Computed values

- bare monoclinic HfO2(-111), reaction AlMe2Cl → AlMeCl* + Me* (dissociative adsorption), 1.31 nm² cell: r2SCAN+rVV10 (remark: other bonds change too; charges from the smooth valence density) Bader atomic charge on the reacting Hf centre at the saddle point 2.61 e, Bader atomic charge on the reacting O centre at the saddle point -1.43 e, Bader atomic charge on the reacting Al centre at the saddle point 2.38 e, Bader atomic charge on the reacting C centre at the saddle point -0.55 e
- HfF$_4$(100), ligand transfer F* + AlCl(CH3)2 → Cl* + AlF(CH3)2, which hands Cl to a top Hf atom (originally bonded to 6 F; already with 1 Cl in place of as many F), 1.52 nm² cell: r2SCAN+rVV10 (remark: the saddle may be that of another motion) QTAIM charge of the reacting Hf atom in the transition state 2.77 e, QTAIM charge of the reacting F atom in the transition state -0.85 e, QTAIM charge of the reacting Al atom in the transition state 2.38 e, QTAIM charge of the reacting Cl atom in the transition state -0.65 e